First-principles data

MACE-MPA-0 (machine-learned potential) gives CrRh8 (I4/mmm) a ΔHf of -0.05 eV per atom. vdW-DF2 predicts that a Ta-on-Ti substitution in tetragonal Zn2TiO4 (substitution level 1/4) has a net μ_spin per cell of 0.996 μ_B and a maximum spin magnetic moment on a single atom of 0.368 μ_B. r2SCAN+D3(BJ) predicts that hexagonal RbZnP (P-6m2, hexagonal) has a ΔHf of -0.55 eV per atom. rVV10 gives neutral H in an interstitial position in tetragonal ThNAt (P4/nmm, tetragonal) (24-atom host supercell, chemical potentials taken from the elemental phases) a formation energy E_f of 1.86 eV. DFT (LDA) gives a neutral Pb antisite on the Se site (site 4 of 4) in trigonal MgPb2Se3 (P-3m1, trigonal) (48-atom host supercell, chemical potentials taken from the elemental phases) (remark: doubtful: it includes the strain energy of another functional's geometry) a formation energy E_f of 3.67 eV. r2SCAN+rVV10 gives a (100)-oriented tetragonal ordered Mg0.5Zn0.5O surface (P4/nmm, tetragonal) (film 7.5 angstroms in thickness) a specific surface energy of 2.31 J m-2. AM05 predicts that a (100)-oriented tetragonal Na2HgSnSe4 surface (I-4, tetragonal) (film 6.7 angstroms in thickness) has a calculated minimum direct energy gap of 2.205 eV. DFT-PBEsol predicts that tetragonal Ba4GeP (P4/mmm, tetragonal) (remark: doubtful: the average over energy may be far from the value at the Fermi level itself, and can even change the other way) has a mean density of states in a window of roughly ±0.4 eV centred on EF of 0.641 states/eV per atom. r2SCAN+SOC predicts that a Mo-on-Pd substitution (site 1 of 2) in D022 TaPd3 (I4/mmm, tetragonal) (substitution level 1/27) has a substitutional energy of 1.70 eV. DFT-HSE06 gives rhombohedral K3Ag3SbAs (R3m, rhombohedral) a bulk modulus B0 of 21 GPa. r2SCAN+SOC gives the (100) surface of CuInS2 (Pnma) (19.2 Å film) (remark: doubtful: it includes the strain energy of another functional's geometry) a specific surface energy of 0.38 J m-2. DFT-r2SCAN predicts that the (100) surface of InGa4Sb5 (Imm2) (4.4 Å film) has an IP of 5.03 eV. rVV10 predicts that a (101)-oriented L10 NbIr surface (film 6.9 angstroms in thickness) (remark: doubtful: the cells may differ in a second way, such as a distortion that only some of them made, so their differences needn't come from the stated change) has a work function Φ of 4.69 eV. r2SCAN+SOC predicts that a neutral vacant W site (site 2 of 2) in trigonal Ti2TaW2N5 (P3m1, trigonal) (40-atom host supercell, chemical potentials taken from the elemental phases) (remark: doubtful: it includes the strain energy of another functional's geometry) has a formation energy E_f of -0.09 eV. DFT-PBEsol gives Yb5Si3 (P63/mcm) (remark: without LO-TO splitting) a maximum zone-center phonon frequency (no LO-TO splitting) of 257 1/cm. DFT-PBEsol predicts that monoclinic Ti3NbCo4Si4 (Pm, monoclinic) has a ΔHf of -0.38 eV per atom. DFT-PBEsol gives a neutral Ag-on-Au antisite (next to 8 Ag and 4 Au) in Au3Ag2 (P4/m) (30-atom cell, Au-rich) a formation energy E_f of 0.21 eV. DFT-HSE06 gives a (110)-oriented tetragonal YNb2Ru3 surface (P4/mmm, tetragonal) (film 8.9 angstroms in thickness) a calculated Eg of 0.00 eV. DFT-HSE06 gives a (100)-oriented tetragonal La3Fe2B2N3 surface (I4/mmm, tetragonal) (film 7.3 angstroms in thickness) a mean density of states in a window of roughly ±0.2 eV centred on EF of 0.210 states/eV per atom, a spin polarisation of the electronic states near the Fermi level of 8.38 % and a maximum spin magnetic moment on a single atom of 2.929 μ_B. DFT-r2SCAN gives a (001)-oriented tetragonal Hf2Ir surface (I4/mmm, tetragonal) (film 20.8 angstroms in thickness) a work function Φ of 4.29 eV. rVV10 predicts that GeO (Pmn21) has a ΔHf of -1.29 eV per atom. As measured, GeO (phase not stated) has a formation enthalpy of -261.9 kJ/mol (298 K). DFT-r2SCAN predicts that a P-on-O substitution (2-fold site) in alpha-V2O5 (substitution level 1/20) has a net μ_spin per cell of 3 μ_B and a maximum spin magnetic moment on a single atom of 0.712 μ_B. r2SCAN+SOC predicts that a (10-10)-oriented trigonal TiNb2Ru3 surface (P-3m1, trigonal) (film 15.2 angstroms in thickness) (remark: doubtful: the cells may differ in a second way, such as a distortion that only some of them made, so their differences needn't come from the stated change) has a specific surface energy of 2.34 J m-2. DFT (LDA) gives a (11-20)-oriented film of Ti2GaN (film thickness ~9 Å, plane indexed on the ordered lattice) a work function Φ of 3.03 eV. DFT-PBEsol gives monoclinic LaYTa2O8 (C2, monoclinic) a V/N of 12.8 Å³/atom. WC predicts that the (10-11) surface of KCaBr3 (R-3) (12.5 Å film) has an E_vac − E_CBM of 1.97 eV. DFT-PBEsol gives cubic Rh3Ga (Pm-3m, cubic) a calculated Eg of 0.00 eV. DFT-r2SCAN gives tetragonal YHfSb (P4/nmm, tetragonal) a unit-cell edge length a of 4.286 Å and a unit-cell edge length c of 8.175 Å. HSE12s predicts that La substituting for Sr in Sr2Au3Al6 (P31m) (1 in 6) has a mean density of states in a window of roughly ±0.4 eV centred on EF of 0.353 states/eV per atom. DFT-HSE06 gives a Br-on-Se substitution (site 6 of 8) in a sheet of HfPt4S2Se8 (substitution level 1/16) (remark: doubtful: the cells may differ in a second way, such as a distortion that only some of them made, so their differences needn't come from the stated change) a calculated widest band gap in the vicinity of the Fermi level of 0.624 eV. SevenNet-l3i5 (machine-learned potential) gives H substituting for O (next to 1 Hf and 2 Zr) in HfZr2TiO8 (C2/m) (1 in 24) a substitutional energy of 4.72 eV. PET-MAD-S 1.6 (machine-learned potential) predicts that Rh6SnPb (Cmmm) has a V/N of 15.4 Å³/atom.